First-principles data

interstitial H near the HfO₂/Ge(001) interface, 3.8 Å into the amorphous HfO2 from interface 1, the upper (001) face of Ge against HfO2, bonded to 1 O at charge +1, bonded to 3 Hf at charge -1 by HSE (remark: one site in one model; one charge is only metastable; includes a wider rearrangement of the stack; its rebonding leaves an atom further out short of a bond; its depth differs with its charge; this method missed its lab check; includes rebonding) => mass-weighted atomic displacement on charge capture or emission, ΔQ (+1/-1) 21.7 amu^½ Å
Ni₂Al₃ (P-3m1), freestanding [2-1-10]-oriented nanowire, 0.66 nm in diameter,, 10 atoms per repeat, as Al6Ni4, 300 K, current along the wire by r²SCAN (remark: not checked against measurements) => ballistic conductance G with a rigid -0.2 eV shift of the Fermi level 4.76 G₀, ballistic conductance G with a rigid -0.1 eV shift of the Fermi level 4.89 G₀, ballistic conductance G with a rigid +0.1 eV shift of the Fermi level 3.33 G₀, ballistic conductance G with a rigid +0.2 eV shift of the Fermi level 1.95 G₀
[SbBr(OH)₂(H₂O)] (solvent: water), seesaw, singlet by ωB97M-V/SMD//B3LYP-D4 with no outer waters => partial charge on Sb from IAO population analysis 1.49 e, IAO charge q(Br) of the ligand atom -0.55 e, mean IAO partial charge on the OH ligands -0.54 e, IAO-derived charge of the aquo ligand 0.13 e, q_IAO(most positive H) 0.432 e
zinc-blende Si₀.₅Ge₀.₅ (F-43m), interstitial oxygen atom complexed with a vacant germanium site, an ordered alloy, net spin 1 μB at charge -1 and 0 μB at charge -2 by HSE (remark: the same atoms are lower as another defect; such values missed their lab check) => E_rel (q = -1, from the q = -2 geometry) 0.15 eV, SHR in charge state -1, from the geometry of charge state -2 10, effective phonon frequency ħΩ for charge state -1 in the -1/-2 configuration coordinate diagram 14 meV, E_rel (q = -2, from the q = -1 geometry) 0.15 eV, SHR in charge state -2, from the geometry of charge state -1 11, effective phonon frequency ħΩ for charge state -2 in the -1/-2 configuration coordinate diagram 15 meV
amorphous HfO₂ with 6.7 OH/nm², band of the O-H stretch of hydrogen-bonded OH bonded to two Hf (the lower in wavenumber of 2 such; one mode per cell) at the reacting site after the step O-H* + MoO2Cl2 → O-MoO2Cl* + HCl, 1.2 nm² cell by GGA-PBEsol (remark: one small patch, and a learned potential made the glass; the product may have lower forms) => average length of the stretching bonds 0.992 angstrom
(100) facet of HfF₄, reaction Hf(THF)* + THF(g) → Hf(THF)2* at a top Hf atom (originally bonded to 6 F), 1.52 nm² cell by RPBE//r2SCAN+rVV10 (remark: not checked against measurements) => reaction energy for uptake of the ligand 0.39 eV
Rh (Fm-3m), in shear on (001) along [110], other stresses relaxed by r²SCAN (remark: past the first instability in r2SCAN) => minimum eigenvalue of the acoustic tensor at 14% shear strain 28.0 GPa, minimum eigenvalue of the acoustic tensor at 17.5% shear strain -0.1 GPa
Si₄O₅N₂-covered Si(001), Si atom (bonded to 1 O at 1.68 Å and 3 Si at 2.32 to 2.36 Å; bonded to the added O; 1.0 Å into the Si from the interface) at a Si dangling bond (backed by three Si, a centre of the Pb family) with added OH (charge 0; 0.7 Å into the Si from the interface) in a stack by HSE (remark: one small model of the interface) => net charge on Si from ground-state IAO population analysis 0.44 e
conversion of adsorbed HCOOH to adsorbed COOH plus adsorbed hydrogen on Ru(0001) covered beforehand by 1.3 DMPD per nm², 1.59 nm² cell, dmpd: 2,4-dimethylpentadienyl by harmonic transition-state theory on rev-vdW-DF2 (remark: this method missed its lab check on clean surfaces' barriers; the saddle has no imaginary mode on a rigid slab; any barrier to entering the layer is left out) => log10 of the reactive sticking coefficient at 300 °C, neglecting site blocking by the layer -0.2
clean, distorted cubic TaN(100) surface, surface Ta atom (bonded to H and 5 N; 0.7 Å below the adsorbate-free surface's top heavy atom; one of 2 alike) beside intact adsorbed SiH2(NEt2)2, coverage 0.65 per nm² by PBEsol ΔSCF on r2SCAN+rVV10 geometries (remark: its lab check passed, but had no case like this; the thin slab distorts; the surface is metastable, as it has a lower form; the slab is probably too thin, so it may be 0.4 eV off; its calibration, in a metal, may not carry over) => Ta 4f7/2 core-level binding energy relative to EF (calibrated against one experimental peak) 23.56 eV
H_i in a-Sn-Zn-O (Sn:Zn = 1:1), mean over sites by HSE06 (relaxed in HSE06) (remark: a learned potential made the glass; not checked against measurements; the RPA puts such levels lower in energy) => Ec − E(+1/-1) (q = -1: hydride only) -1.04 eV
amorphous In-Ga-Zn oxide (In:Ga:Zn = 2:1:1), O atom (of a hydroxyl; neighbours Zn at 2.04 Å (which has 4 O), In at 2.19 Å (5 O), In at 2.48 Å (6 O); H at 0.981 Å; 0.98 Å from the defect) at interstitial H (charge -1; as a hydroxyl; nearest metals Zn at 2.6 Å, In at 2.7 Å, In at 3.0 Å, In at 3.1 Å and In at 3.1 Å) by r²SCAN (remark: not checked against measurements; a learned potential made the glass; metals trap two of the electrons, and in HSE06 such forms are almost never as stable as charge +1; includes a lasting rearrangement of the glass; without the cell's charged background, about 0.2 eV higher per unit of positive charge; with the core hole its sign may differ) => O 1s binding energy shift without final-state effects, relative to the O average in the defect-free film 0.85 eV, change in the atom's initial-state O 1s binding energy on introducing the defect 0.97 eV